Computed values

A free-standing 0.92 nm thick (100) film of ZrN (Fm-3m) (4 atomic layers) was studied in r2SCAN, where its DOS at EF equals 0.410 states/(eV atom).
Within RPBE on rescaled PBEsol geometries, the (3 -1 1) surface of Rh (Fm-3m) (unreconstructed, vicinal to (100)) (remark: not checked against measurements) is found to have an E_vac − EF of 4.61 eV.
the gas-phase dissociative electron attachment e⁻ + MoCp(allyl)(CO)2 → MoCp(allyl)(CO)⁻ + CO was studied in r²SCAN-D4//ωB97X-D3(BJ) (remark: not checked against measurements), where its 0 K thermochemical limit for the reaction equals 0.93 eV.
Within r²SCAN + a Boltzmann size-effect model, SrNi3Ge2 (P63/mmc) ((10-10) top surface, current along [-12-10], single crystal with fully diffuse surfaces) (remark: not checked against measurements; its bulk resistivity comes from a calculation that missed its lab check) is found to have a ρ_film (5 nm, 295 K) of 19.9 micro-ohm cm, a ρ_film (10 nm, 295 K) of 14.1 micro-ohm cm and a ρ_film (20 nm, 295 K) of 11.1 micro-ohm cm.
Within r²SCAN+rVV10 on rev-vdW-DF2 geometries, an ordered monolayer of the carboxylic acid C7H6O2 (R-COOH → RCOO* + H*, R = phenyl, H* on a surface anion) on clean monoclinic ZrO2(-111) (grafting density 2.25 molecules/nm², 1 per simulation cell) (remark: not checked against measurements) is found to have a grafting energy per molecule from the vapour onto the ungrafted surface (favourable when negative) of -2.90 eV.
substitutional nitrogen on the oxygen site in an orthorhombic Hf0.5Zr0.5O2 capacitor with TiN(111) top and bottom electrodes (d = 1.4 Å from the electrode's outermost plane, interface 2, 2 Hf + 3 Ti coordination, 6.3×10¹³ cm^-2) was studied in LAK (remark: one site in one model), where its ΔN_Bader of the electrode due to the defect (positive for electrons gained) equals -0.24 and its QTAIM atomic charge of N equals -1.90 e.
Within r²SCAN + T-matrix and Boltzmann transport, a Sn substitutional on Hf in monoclinic HfO2 (P21/c) (neutral defects, 1 × 10²⁰ cm⁻³, directionally averaged) (remark: this method missed its lab check; the host's anharmonic force constants fit less well than usual) is found to have a κL (300 K, defect mass perturbation only) of 12.8 W/m-K and a κL (300 K, defect IFC perturbation only) of 12.4 W/m-K.
An Al monovacancy next to a C substitutional on N in AlN (charge -1, spin 1/2, about Cs symmetry, nucleus: Al with 4 N at 1.86 to 1.89 Å, 1.89 Å from the atom with the most spin) was studied in DD-PBE0 on HSE06 geometries (remark: this charge is never the stable one), where its quadrupole coupling constant CQ(²⁷Al) equals -4.46 MHz and its Voronoi spin population of the atom equals 0.002 electrons.
the reaction of gaseous PtCl2(CO)2 with 3 SiH2Cl2(g) to give solid PtSi, 2 SiCl4(g), 2 CO(g) and 3 H2(g) was studied in optB88-vdW//rev-vdW-DF2 (remark: this method missed its lab check, putting depositions too far uphill), where its reaction energy from total electronic energies equals -1.77 eV, its Gibbs free energy change at 200 °C for gaseous reactants and products each at 1 bar equals -3.38 eV, its Gibbs free energy change at 300 °C for gaseous reactants and products each at 1 bar equals -3.67 eV and its Gibbs free energy change at 400 °C for gaseous reactants and products each at 1 bar equals -3.96 eV.
Within transition-state theory on r²SCAN-D4//PBE0-D3(BJ), the gas-phase reaction Ti(C5Me5)H(OMe)2 → Ti(C5Me5)(OMe) + MeOH (remark: not checked against measurements; the saddle lies below the separated products; the program warned about an electronic state; the products need a change of spin) is found to have a log10[k∞(200 °C)/s⁻¹] of -12.4, a log10[k∞(300 °C)/s⁻¹] of -7.9 and a log10[k∞(400 °C)/s⁻¹] of -4.7.
an isolated neutral F–Pt atom pair (head-on impact, CM-frame energies, lowest electronic state obtained) was studied in scalar-relativistic LDA (remark: not checked against measurements), where its distance of closest approach at 1000 eV equals 0.506 angstrom and its distance of closest approach at 3000 eV equals 0.345 angstrom.
Within RPBE on r²SCAN+rVV10 geometries, single Ir atom on suspended single-layer GaS with one V_S in the top face (remark: the same calculation in r2SCAN+rVV10 missed its lab check) is found to have a binding energy at the global-minimum site with respect to the free atom, positive if bound of 6.71 eV and a most favourable site energy, adatom on the perfect sheet taken as zero of -4.05 eV.
Within rev-vdW-DF2, an ordered monolayer of the thiol C12H26S (R-SH → RS* + ½ H2, R = dodecyl) on pristine Mo(110) (remark: this kind of calculation missed its lab check) is found to have a packing density with the lowest energy per molecule among 3.58, 4.09 and 4.77 of 3.58 molecules/nm².
the SnCl(OH2)⁺ + Cl + 2e⁻ channel in electron ionization of gaseous SnCl2(OH2) was studied in PBE0-D3(BJ)//ωB97X-D3(BJ) (remark: not checked against measurements), where its 0 K thermochemical limit for the reaction equals 10.47 eV.
Within r2SCAN, an In atom (bonded to 6 O; 4.00 Å from the defect) at an O vacancy (charge +2; the missing O was bonded to 2 In and 1 Ga; nearest metals In at 2.5 Å, In at 2.6 Å, Ga at 2.6 Å, Ga at 3.2 Å and Zn at 3.2 Å) in non-crystalline InGaZnO4 formed by cooling at 3 kelvin per picosecond (remark: not checked against measurements; a learned potential made the glass; without the cell's charged background, about 0.2 eV higher per unit of positive charge; with the core hole its sign may differ) is found to have an initial-state In 1s binding energy relative to the average for indium in the defect-free film of 0.07 eV and a defect-induced initial-state shift in the In 1s binding energy of the same atom of 0.32 eV.
Within optB88-vdW//r²SCAN+rVV10, the reaction [C4H7O2]* + Mo(CO)6 → [C4H7O2]Mo(CO)5* + CO at a full inhibitor layer of butanoic acid (bound by nPrCOOH + OH* → C4H7O2* + H2O; 4.5 per nm²) on amorphous Al2O3 surface bearing 7.2 OH groups per nm² (in-plane cell area 1.11 nm²) (remark: not checked against measurements; one patch of a glass that a learned potential made; the slab has a lower form) is found to have an ETS − E(separated reactants) of 0.89 eV, an activation energy from the adsorbed state of 1.53 eV, a final-state energy with products adsorbed, relative to reactants at infinite separation of 0.65 eV and a net reaction energy with reactants and products at infinite separation of 0.76 eV.
the gas-phase EI fragmentation pathway PbBr2 + e⁻ → PbBr + Br⁺ + 2e⁻ was studied in ωB97M-V//ωB97X-D3(BJ) (remark: not checked against measurements), where its 0 K thermochemical limit for the reaction equals 14.49 eV.
Heusler Pd2HfAl (r²SCAN geometry) was studied in HSE06 (remark: the lattice has imaginary phonons at 295 K in one or more functionals), where its average Fermi velocity equals 6.18 ×10⁵ m/s.
The ligand transfer F* + Si(CH3)4 → CH3* + SiF(CH3)3, which hands CH3 to a top Al atom (originally bonded to 5 F) on α-AlF3 (11-20) (1.39 nm² slab cell) was studied in transition-state theory on ωB97M-V//r²SCAN+rVV10 (remark: r2SCAN+rVV10 missed its lab check on barriers), where its log10 k (k in s⁻¹) at 150 °C, starting from the adsorbed state equals 0.0, its log10 k (k in s⁻¹) at 250 °C, starting from the adsorbed state equals 2.3 and its log10 k (k in s⁻¹) at 350 °C, starting from the adsorbed state equals 4.0.
Within ωB97M(2)//PBE0-D3(BJ), the gas-phase reaction ZrCp2(OiPr)2 → ZrCp2(OH)(OiPr) + propene (remark: not checked against measurements) is found to have a reaction enthalpy at 298 K of 76.4 kJ mol⁻¹.
The reaction B-O + H2O → B-OH + H-O of one molecule with one B-O bond in borophosphosilicate glass with three B and two P to 14 Si (modelled as Si28B6P4O75) (lowest found in a search over such bonds) was studied in PBE0-D3(BJ) on r²SCAN+rVV10 geometries (remark: the same calculation in r2SCAN+rVV10 missed its lab check on reaction energies; the glass is a bond-switching model), where its ΔrE relative to the infinitely separated molecule and glass, negative if exoergic equals -0.85 eV.
a parallel bilayer of SnS2 on H-MoTe2 in AbA CaB stacking (anion positions in capital letters, lowest plane first, strained to remove the lattice mismatch) was studied in r²SCAN+rVV10 (remark: not checked against measurements; rough, as the gap is nearly or fully closed), where its valence band edge Ev(K) relative to the vacuum above the top surface equals -5.151 eV, its fraction of the VBM state localized on layer 1 from the bottom equals 100 %, its fraction of the VBM state localized on layer 2 from the bottom equals 0.00 %, its conduction band minimum at M relative to the top vacuum level equals -5.105 eV, its projected weight of the lowest-energy conduction band state on layer 1 from the bottom equals 2 % and its projected weight of the lowest-energy conduction band state on layer 2 from the bottom equals 98 %.
Within r2SCAN, a Ga atom (bonded to 4 O at 1.80 to 1.87 Å) (the 3rd highest in coupling of 4 such) in amorphous oxide with a metal composition of In:Ga:Zn = 1:3:6 (defect-free, melt-quenched sample 3) (remark: such values missed their lab check; a learned potential made the glass; the sign means little, as η is near 1) is found to have a ⁷¹Ga QCC (C_Q) of 12.5 MHz and an asymmetry parameter η of the electric field gradient tensor of 0.93.
Within HSE06, Ba on a lattice site in Ge (remark: an unsure finite-size correction; a charge may not be stable; not converged with the cell's size; spin-orbit coupling matters here, and is left out; this method missed its lab check) is found to have an ε(-1/-2) − Ev of 0.53 eV and an Ec − ε(-1/-2) of 0.23 eV.